Formula  Symmetry  Theory  Remark  Result
Mg5Ru  C2/m  r2SCAN  metallic, and in good metals electrons carry most of the heat  Pugh's ratio B/G 1.49; longitudinal wave speed c$_L$ 5.60 km s⁻¹; shear sound velocity 3.33 km s⁻¹; average speed of sound 3.69 km s⁻¹; Debye temperature (Θ$_D$) 409 K; amorphous limit of the lattice thermal conductivity 0.95 W/(m K)
Au$_5$AgMg$_6$  Cmmm, #65  r2SCAN  -  E$_{form}$ -0.55 eV/atom